Computed values

Formula & Case & Functional & Remark & Lower limit of log_10[R_uptake(Ta(110))/R_uptake(SiO₂)] at 250 °C & Lower limit of log_10[R_uptake(Ta(110))/R_uptake(SiO₂)] at 350 °C & Upper limit of the common logarithm of the uptake rate on Ta(110) divided by that on SiO₂, 250 °C & Upper limit of the common logarithm of the uptake rate on Ta(110) divided by that on SiO₂, 350 °C \\
\hline
clean Ta(110) compared with amorphous SiO₂ with an OH density of 4.1 nm⁻² & initial uptake of tricarbonyl(trimethylenemethane)ruthenium with no inhibitor, under 10 Pa of precursor & transition-state theory on rev-vdW-DF2//r2SCAN+rVV10 (no better than guessing on published processes) & this method missed its lab check on sticking probabilities; first steps on ideal surfaces, not a film's selectivity; one patch of a glass that a learned potential made; the limits are for a further step that takes 1 s or no time; the reference surface relaxed to a lower form; the slab has a lower form; this approach missed its lab check on selectivity; uptake on Ta(110) may be too high & 7.9 & 7.5 & 10.3 & 11.6 \\